DFT results

With r²SCAN+rVV10, we obtain for bis(ethylbenzene)molybdenum adsorbed on a full inhibitor layer of (dimethylamino)trimethylsilane (bound by SiMe3(NMe2) + H* → SiC3H9* + C2H7N; 2.7 per nm²), less one molecule per cell, on amorphous Al2O3 with 7.2 OH per nm² (1.11 nm² cell) (remark: not checked against measurements; crowded by its periodic images; one patch of a glass that a learned potential made; the slab has a lower form) a non-dissociative adsorption energy (negative if bound) of -0.95 eV.

Calculations on gaseous AlMe2(NEt2)⁻ (doublet, anion of: (diethylamido)dimethylaluminium) with ωB97X-D3(BJ) (remark: the ion is at best metastable) yield a center–ligand internuclear distance R(Al–C) of 2.006 Å, an aluminum–nitrogen distance of 1.854 Å, a C–Al–C angle of 113 deg and an angle subtended at Al by C and N of 109 deg.

Calculations on the etch step (*Si)SiH2(OH) + HCl(g) → *SiH + SiH2Cl(OH)(g) (HCl breaking the last Si-Si back bond) on H-terminated Si(111) (one H per surface Si atom) (cell area 1.15 nm²) with transition-state theory on HSE06-D3(BJ)//r²SCAN+rVV10 with a CCSD(T) cluster correction (remark: r2SCAN+rVV10 missed its lab check on barriers) yield a log10 of the forward rate per vacant site (s⁻¹) from the gas at a reactant partial pressure of 1 Torr and 25 °C of -21.4, a log10 of the forward rate per vacant site (s⁻¹) from the gas at a reactant partial pressure of 1 Torr and 250 °C of -11.3, a log10 of the forward rate per vacant site (s⁻¹) from the gas at a reactant partial pressure of 1 Torr and 600 °C of -5.8, a base-10 logarithm of the first-order rate constant in s⁻¹ for reaction of the adsorbed reactant at 25 °C of -16.1, a base-10 logarithm of the first-order rate constant in s⁻¹ for reaction of the adsorbed reactant at 250 °C of -4.2 and a base-10 logarithm of the first-order rate constant in s⁻¹ for reaction of the adsorbed reactant at 600 °C of 2.1.

With r²SCAN-D4//ωB97X-D3(BJ), we obtain for the gas-phase dissociation ZnFCl → ZnF + Cl (remark: not checked against measurements) a dissociation energy at 0 K of 4.35 eV.

With r²SCAN (VASP), we obtain for B substituting for C at the (0001) triple Shockley-type stacking fault, (5,3) in Zhdanov notation, in SiC (silicon carbide) in #186 (4H polytype, Zhdanov notation read towards the Si face, charge state -1) (remark: not checked against measurements; uncertain by about 0.01 eV from the potential step across the fault) an energy change on moving the guest from a bulk cubic site on its lower-energy side of the polar fault to the site nearest the fault plane (negative if bound) of 0.068 eV.

Calculations on the reaction SiHCl2* → SiCl2* + H* (decomposition of an adsorbed fragment; the group's H moves to a surface Si atom that is three or more bonds from its site, and its Si atom bonds to a surface Ge atom that is two bonds from its site) at the two atoms of one dimer (Si-SiHCl2 and Si-H) on otherwise uncovered Si₀.₅Ge₀.₅(001)-2×1, commensurate with the silicon lattice at −2.0% strain (2.36 nm² supercell) with r²SCAN+rVV10 (remark: one random arrangement of the alloy; the reference surface relaxed to a lower form) yield a transition-state interatomic distance of the H–Si bond made in the reaction of 2.06 Å, a transition-state interatomic distance of the Si–Ge bond made in the reaction of 2.51 Å, a d(Si–H) at the TS (bond cleaved) of 1.72 Å and a lower bound on the imaginary frequency of the transition state of 312 1/cm.

With harmonic transition-state theory on RPBE//rev-vdW-DF2, we obtain for the reaction Rh(C2H4)2(Cp)* → Rh(C2H4)2* + (Cp)* on Al/Rh-terminated RhAl(110) (remark: the saddle is mainly another motion than the bond's breaking) a log10 of the site-normalized backward rate constant in s⁻¹ at unit coverages, 300 °C of -7.0 and a log10 of the reaction probability per incident gas molecule at 300 °C of -19.5.

With DFT-PBEsol, we obtain for BaCeO₃ (barium cerate) in #62 a static dielectric constant ε0 (at 0 K) of 28.

Calculations on the gas-phase dissociative ionization e⁻ + WCp(CO)2(NO) → WCp(CO)(NO) + CO⁺ + 2 e⁻ with B2GP-PLYP-D3(BJ)//ωB97X-D3(BJ) (remark: not checked against measurements; a ground state's spin is unsure) yield an Eth (thermochemical, 0 K) of 16.79 eV.

Calculations on an O atom (neighbours Ga at 1.84 Å (which has 4 O), In at 2.04 Å (6 O), In at 2.13 Å (6 O); 2.95 Å from the defect) at an O vacancy holding one H (charge +1; as H on metal; the missing O was bonded to 1 In and 2 Ga; nearest metals Ga at 1.8 Å, In at 2.2 Å, Ga at 2.9 Å, Ga at 3.4 Å and Ga at 3.6 Å) in amorphous 2:3:1 indium-gallium-zinc oxide with HSE06 on r²SCAN geometries (remark: such values missed their lab check; a learned potential made the glass; includes a lasting rearrangement of the glass) yield a C_Q(¹⁷O) of 5.70 MHz and a quadrupole asymmetry parameter η of 0.19.

Calculations on the reactant-complex minimum on the gas-phase potential energy surface for the oxidative addition PtCl₂(CO) + CH₃CH₂I → Pt(C₂H₅)Cl₂I(CO) (singlet state) with ωB97X-D3(BJ) yield a carbon–iodine distance for the bond that the reaction cleaves of 2.13 Å, a carbon-iodine bond order from Mayer analysis for the bond that the reaction breaks of 1.00, a distance between the Pt and C atoms that become bonded in the reaction of 3.78 Å, a Pt-C Mayer bond order (bond formed by the reaction) of 0.00, a distance between the Pt and I atoms that become bonded in the reaction of 2.60 Å and a Pt-I Mayer bond order (bond formed by the reaction) of 0.56.

Calculations on the tin-vacancy pair (Sn_Al–v_Al) in Al (aluminum) in #225 (minimum-energy geometry along the jump path) with DFT-PBEsol (remark: this method missed its lab check) yield a minimum principal component of the elastic dipole tensor (positive = expansive) of 1.2 eV, a P2, elastic dipole tensor eigenvalue with P1 ≤ P2 ≤ P3 (positive for expansion) of 3.2 eV and a largest principal value of the elastic dipole tensor (positive for lattice expansion) of 3.3 eV.

Calculations on a surface Ir atom (bonded to 9 Ir, and to O of the adsorbate; level with the adsorbate-free surface's top heavy atom; one of 2 alike) beside intact adsorbed Si(OEt)4 on bare (111)-oriented iridium surface (adsorbate coverage of 0.98 per nm²) with RPBE ΔSCF on r²SCAN+rVV10 geometries (remark: its lab check passed, but had no case like this) yield a BE(Ir 4f7/2) relative to the Fermi edge with single-line experimental calibration of 60.46 eV and a XPS chemical shift of Ir 4f7/2 from the substrate component of -0.34 eV.

With harmonic transition-state theory on optB88-vdW//rev-vdW-DF2, we obtain for the reaction Ni(tmeda)Cl* + AlH(CH3)2Cl* → Ni(tmeda)(CH3)Cl* + AlH(CH3)Cl* on Al/Ni-terminated NiAl(110) (tmeda: tetramethylethylenediamine) (remark: the same calculation in rev-vdW-DF2 missed its lab check on barriers; only an estimate, as no saddle converged; further bonds break past the saddle) a log10(kf/s⁻¹) at 200 °C, per site at unit coverages of -2.3, a log10(kf/s⁻¹) at 300 °C, per site at unit coverages of 0.3 and a log10(kf/s⁻¹) at 400 °C, per site at unit coverages of 2.2.

With RPBE//r²SCAN+rVV10, we obtain for the etch step *Zr + *OH + HF(g) → *Zr-F + H2O(g) (HF turning OH into H2O) on hydroxylated monoclinic ZrO2(-111), with 2.3 terminal OH, 2.3 bridging OH and 2.3 H2O per nm² (cell area 1.33 nm²) (remark: not checked against measurements) an E_ads = E(surface + reactant) − E(surface) − E(reactant) of -0.49 eV, an energy of reaction for infinitely separated reactants and products of -0.52 eV, a reaction energy ΔE at the most favourable site found (isolated reactants to isolated products) of -0.58 eV and a reaction energy before product desorption (relative to isolated reactants) of -0.94 eV.

Calculations on the gas-phase reaction ZnEtCl → ZnCl + Et with a collision-limit estimate on PBE0-D3(BJ) (remark: not checked against measurements) yield a log10 k∞ (s⁻¹), upper bound, 200 °C of -11.6, a log10 k∞ (s⁻¹), upper bound, 300 °C of -6.3 and a log10 k∞ (s⁻¹), upper bound, 400 °C of -2.6.

With transition-state theory on HSE06-D3(BJ)//r²SCAN+rVV10, we obtain for the reaction O-H* + MoCl5 → O-MoCl4* + HCl at a full inhibitor layer of (dimethylamino)trimethylsilane (bound by SiMe3(NMe2) + H* → SiC3H9* + C2H7N; 2.5 per nm²) on amorphous HfO2 with 6.7 OH per nm² (1.19 nm² cell, gas at 10 Pa) (remark: not checked against measurements; a product has no bond to the surface, and might desorb; a surface atom is drawn up, over an unknown barrier; from a constrained structure, not a true saddle; one patch of a glass that a learned potential made; the separated products may be too high; with estimated vibrations) a log10 of net reaction events per site per second at 250 °C, disregarding competing reactions of 2.1, a log10 of net reaction events per site per second at 400 °C, disregarding competing reactions of 1.2 and a log10 of net reaction events per site per second at 550 °C, disregarding competing reactions of 0.6.

Calculations on a sulfur dopant on an oxygen site (S_O) in WO₃ (tungsten trioxide) in #14 (Wyckoff site 4e with 2 W neighbors at an average distance of 1.97 Å, under the growth conditions most favorable to the defect, Δμ_S = 0 eV and Δμ_O = -2.18 eV relative to the elemental phases) with r²SCAN with HSE06 band edges (remark: a lower state may be missing; an unsure finite-size correction; not checked against measurements) yield a defect formation energy of the +6 charge state for EF at the valence band edge of -11.74 eV.

With rev-vdW-DF2, we obtain for CH₃C(CH₃)NH adspecies on the Si termination of TaSi₂(10-12) a minimum adsorbate–surface C–Si distance of 1.96 Å, a minimum adsorbate–surface N–Si distance of 1.89 Å, a minimum adsorbate–surface N–Ta distance of 2.28 Å, a length of the C–C bond in the adsorbed state of 1.53 Å and a C–N bond distance in the adsorbate of 1.50 Å.

Calculations on a freestanding nanowire (growth direction [2-1-10], diameter 0.47 nm) of Pd₂Si (palladium silicide) in #189 (Pd₅Si₃ per period, 8 atoms in total) with PBEsol on rescaled r²SCAN geometries (remark: partly reconstructed from the ideal cut; functionals differ widely on its moments; another spin state competes) yield a highest atom-resolved magnetic moment of 0.00 μB.

Calculations on t-phase HfO₂ (space group P42/nmc) with 3.12 cation% Gd and 3.12 cation% Nb (zero external stress, random alloy modelled by one Hf₃₀GdNbO₆₄ SQS) with r²SCAN+rVV10 yield a mass density ρ of 10.369 g/cc and an effective polar phonon frequency of 154 1/cm.

Calculations on the splitting of CH₂CCH* into CH₂C* and CH* on the (010) face of NiSi terminated by nickel and silicon (b the shortest axis, c the longest) with rev-vdW-DF2 (remark: this method missed its lab check) yield a barrier height from the adsorbed reactant to the transition state of 1.70 eV.

Calculations on CH₃CH(CH₃)O ligand detachment from Ti(CH₃CH(CH₃)O)(NH₂)* to give Ti(NH₂)* and CH₃CH(CH₃)O* on the N/Ti termination of TiN(100) with rev-vdW-DF2 (remark: this method missed its lab check; the saddle has no imaginary mode on a rigid slab) yield a barrier height from the adsorbed reactant to the transition state of 2.21 eV.

With HSE06 + Boltzmann transport with a constant mean free path, we obtain for InPd₂La₂ in #127 (geometry optimized at the r²SCAN level) (remark: the same calculation in r2SCAN missed its lab check; the mean Hall coefficient's sign depends on the scattering that is assumed) an ordinary low-field Hall coefficient RH for B ∥ a at 295 K (negative for electrons) of 1.79 ×10⁻¹⁰ m³/C, a RH (ordinary, B → 0, B ∥ c, T = 295 K, negative if electron-like) of 2.82 ×10⁻¹⁰ m³/C and a directionally averaged low-field Hall coefficient R0 at T = 295 K of 2.13 ×10⁻¹⁰ m³/C.

Calculations on AlMe2Cl adsorbed on α-cristobalite SiO2(101) with 4.9 F per nm² (not dissociated, surface concentration 0.61E14 cm-2) with CCSD(T)-corrected RPA+rSE//r²SCAN+rVV10 (remark: not checked against measurements; counts from the monomer, though the vapour can be largely dimers) yield an adsorption energy, defined as E(adsorbate/surface) − E(surface) − E(free adsorbate) of -0.54 eV.

With B2GP-PLYP-D3(BJ)//ωB97X-D3(BJ), we obtain for vapor-phase CF₃CF₂CH₃ splitting into neutral C₂F₅ and CH₃ fragments (parent molecule: 1,1,1,2,2-pentafluoropropane) (remark: not checked against measurements) a dissociation energy at 0 K of 4.14 eV.

Calculations on the elementary step CH₂CO* + * → CH₂C* + O* on Ni(111) with RPBE//rev-vdW-DF2 yield a barrier height from the adsorbed reactant to the transition state of 1.10 eV and an apparent activation barrier, referenced to the gas-phase reactant of 0.69 eV.

With PBE0-D3(BJ)//ωB97X-D3(BJ), we obtain for gaseous GeMe2(OMe) (name: methoxodimethylgermanium) (remark: not checked against measurements) an IE_v of 7.42 eV, an adiabatic ionization energy (AIE) of 6.32 eV, a VEA of 0.70 eV, an adiabatic electron affinity (EA_a) of 1.43 eV and a VDE of the anion of 1.94 eV.

With PBEsol (partly with r²SCAN force constants) + T-matrix and Boltzmann transport, we obtain for a vacancy on P's site in zinc-blende BP in F-43m (charge +1, no free-carrier scattering, 1e20 defects/cm³, 300 K, relaxation-time approximation) (remark: the same calculation in r2SCAN missed its lab check on dopants that give free carriers; from a small supercell, whose images affect the defect strongly; a lower structure may have been missed; this charge state may not be the stable one) a phonon frequency at 50% cumulative lattice thermal conductivity of 2.7 THz and a Λph at 50% cumulative κph of 790 nm.

Calculations on gaseous Ni(EtCp) (name: (ethylcyclopentadienyl)nickel) with ωB97M-V//ωB97X-D3(BJ) yield a spin multiplicity of the lowest electronic state of 2.

Calculations on the [Cu(NH₃)₃(OH)(H₂O)]⁺ cation in water (square pyramidal, doublet) with B3LYP-D4/C-PCM with 12 explicit outer waters yield an average bond distance between copper and ammine nitrogen of 2.046 Å, a mean copper–oxygen distance for coordinated OH⁻ of 1.985 Å, an average Cu–OH₂ bond length of 2.400 Å, a no. of H-bonds donated to outer H₂O of 8 and a H-bond count with outer waters (solute as acceptor) of 3.

Calculations on the gas-phase reaction InH2(NiPr2) → InH3 + iPrN=CMe2 with ωB97M(2)//PBE0-D3(BJ) (remark: not checked against measurements) yield a ΔH(298 K) of reaction of 90.1 kJ mol⁻¹.